DFT results

formula & symmetry & system & method & RPA site-preference energy of CO (top minus best other site) [eV] \\
\hline
hexagonal ThHfPd₆ & P6₃/mmc & (0001) surface plane, sites: 2 & the study of adsorption in the RPA (on RPBE's orbitals and structures) & 0.08 \\